Calculated properties

We ran DFT-r2SCAN on Pu2Sc2CBi2 in I4/mmm and found that its states at Fermi level with spin-orbit coupling is 0.93 per eV per atom.
We ran DFT-r2SCAN on Ba$_2$SrCaAu intermetallic in P4/mmm, no. 123 and found that its plasma frequency is 2.53 eV, its rms Fermi velocity is 4.32 ×10⁵ m/s, its resistivity times mean free path is 36.0 ×10⁻¹⁶ Ω m², its lowest plasma frequency is 2.37 eV, its highest plasma frequency is 2.61 eV and its resistivity times mean free path along best axis is 34.2 ×10⁻¹⁶ Ω m².
When CH5SeSBr3 in P1 is calculated with r2SCAN+rVV10, the electron density of states mass is 1.3 m_e, the effective density of conduction states at 300 K is 3.7e+19 per cm³, the distance to the next conduction band is 0.20 eV, the hole mass is 0.34 m_e, the hole density of states mass is 0.90 m_e and the effective density of valence states at 300 K is 2.1e+19 per cm³.
We ran DFT-r2SCAN on lanthanum cobalt silicide (La$_2$CoSi$_3$) in P6/mmm, no. 191 and found that its states at the Fermi level is 0.51 per eV per atom.
When SO2F2 in P41212 is calculated with r2SCAN+rVV10, the density is 2.39 g/cm³.
We ran r2SCAN+U on barium iron platinum oxide (Ba$_4$Fe$_2$PtO$_{10}$) in Cmce, no. 64 and found that its mean Bader charge (Ba) is 1.61 e, its mean Bader charge (Fe) is 1.89 e, its mean Bader charge (Pt) is 1.50 e and its mean Bader charge (O) is -1.17 e.
We ran DFT-r2SCAN on TiRh$_2$Pt$_5$ intermetallic in Pbam, no. 55 and found that its interband ε2 (3 eV) is 17 and its interband ε2 (5 eV) is 6.0.
When nickel germanide (Ni$_3$Ge$_4$) in C2/m, no. 12 is calculated with DFT-r2SCAN, the colour CIELAB (L*) is 79, the colour CIELAB (a*) is 0.00, the colour CIELAB (b*) is 3 and the colour CIELAB (C*) is 3.
When CuMg2Cl6 in C2/m is calculated with r2SCAN+U+rVV10, the mean spins with what they induce (Cu) is 1 μB.
We ran r2SCAN+rVV10 on rubidium cerium vanadium selenide (Rb$_2$Ce$_2$VSe$_6$) in C2/m, no. 12 and found that its effective density of valence states at 300 K is 1.4e+21 per cm³, its distance to the next valence band of its spin is 0.00 eV and its distance to the valence top of the other spin is 0.81 eV.
When bismuth manganese indium sulfide (BiMnIn$_2$S$_6$) in P2$_1$/m, no. 11 is calculated with DFT-r2SCAN, the mean spins with what they induce (Mn) is 3.78 μB.
When Zr$_2$P$_3$O$_{12}$ in Pbcn, no. 60 is calculated with DFT-r2SCAN, the mean Bader charge (Zr) is 2.83 e, the mean Bader charge (P) is 3.92 e and the mean Bader charge (O) is -1.45 e.